Task: estimate the RPBE result for Th transport along the Σ9 (221) symmetric [1-10]-tilt grain boundary in face-centered cubic Ir (remark: the same calculation in r2SCAN missed its lab check).
Answer: substitutional Th energy relative to the most stable Th site there 0.98 eV and energy of the Th–vacancy pair on the Ir lattice sites above the Th ground-state configuration there 0.00 eV